Task: estimate the GGA-PBEsol result for Au2InAl3 (P-4m2).
Answer: in-plane ρ0 × λ (⊥ c) 10.77 10⁻¹⁶ Ω m², c-axis resistivity–mean free path product 11.24 10⁻¹⁶ Ω m², VRH Poisson's ratio 0.371, isotropic aggregate VP 4.132 km s⁻¹, isotropic aggregate VS 1.872 km s⁻¹ and θD from elastic constants 234.3 K

Q: What does GGA-PBEsol give for BaCu2P2 (I4/mmm)?
A: The in-plane ρ0 × λ (⊥ c) is 11.55 10⁻¹⁶ Ω m², the c-axis resistivity–mean free path product is 18.67 10⁻¹⁶ Ω m², the VRH Poisson's ratio is 0.273, the isotropic aggregate VP is 4.680 km s⁻¹, the isotropic aggregate VS is 2.617 km s⁻¹ and the θD from elastic constants is 328.6 K.

Task: estimate the WC result for tetragonal La2 Mg1 (I4/mmm).
Answer: in-plane ρ0 × λ (⊥ c) 10.22 10⁻¹⁶ Ω m² and c-axis resistivity–mean free path product 16.61 10⁻¹⁶ Ω m²

Task: estimate the GGA-PBEsol result for tetragonal Cu1 Ir1 Ti1 (I4mm) (same cell size and shape as TiNiCu).
Answer: in-plane ρ0 × λ (⊥ c) 27.04 10⁻¹⁶ Ω m² and c-axis resistivity–mean free path product 68.26 10⁻¹⁶ Ω m²

Q: What does GGA-PBEsol give for trigonal Cd1 Pt2 (P-3m1) (same cell size and shape as Pt₂Ag)?
A: The in-plane ρ0 × λ (⊥ c) is 6.555 10⁻¹⁶ Ω m² and the c-axis resistivity–mean free path product is 18.45 10⁻¹⁶ Ω m².

Q: What does GGA-PBEsol give for trigonal In2 Rh2 Sn1 (P-3m1)?
A: The in-plane ρ0 × λ (⊥ c) is 10.90 10⁻¹⁶ Ω m², the c-axis resistivity–mean free path product is 17.42 10⁻¹⁶ Ω m², the VRH Poisson's ratio is 0.324, the isotropic aggregate VP is 4.640 km s⁻¹, the isotropic aggregate VS is 2.366 km s⁻¹ and the θD from elastic constants is 296.6 K.

Q: What does vdW-DF-C09 give for hexagonal Mo1 P1 (P-6m2)?
A: The in-plane ρ0 × λ (⊥ c) is 12.67 10⁻¹⁶ Ω m² and the c-axis resistivity–mean free path product is 9.080 10⁻¹⁶ Ω m².

Task: estimate the r²SCAN result for tetragonal Ag2 Au1 In1 (I-4m2).
Answer: in-plane ρ0 × λ (⊥ c) 9.882 10⁻¹⁶ Ω m² and c-axis resistivity–mean free path product 8.324 10⁻¹⁶ Ω m²

Q: What does GGA-PBEsol give for TiVZn4 (P4/mmm)?
A: The in-plane ρ0 × λ (⊥ c) is 8.527 10⁻¹⁶ Ω m², the c-axis resistivity–mean free path product is 18.09 10⁻¹⁶ Ω m², the VRH Poisson's ratio is 0.292, the isotropic aggregate VP is 5.365 km s⁻¹, the isotropic aggregate VS is 2.908 km s⁻¹ and the θD from elastic constants is 402.9 K.

Q: What does r²SCAN give for Mo2RuNi (I4/mmm)?
A: The in-plane ρ0 × λ (⊥ c) is 7.000 10⁻¹⁶ Ω m² and the c-axis resistivity–mean free path product is 10.09 10⁻¹⁶ Ω m².

Task: estimate the r²SCAN result for rhombohedral Ga2 In1 Zn1 (R-3m).
Answer: in-plane ρ0 × λ (⊥ c) 6.830 10⁻¹⁶ Ω m² and c-axis resistivity–mean free path product 9.322 10⁻¹⁶ Ω m²

Q: What does SG4 give for NiRu2 (P-3m1) (on the lattice of NiCu2)?
A: The in-plane ρ0 × λ (⊥ c) is 3.568 10⁻¹⁶ Ω m² and the c-axis resistivity–mean free path product is 4.545 10⁻¹⁶ Ω m².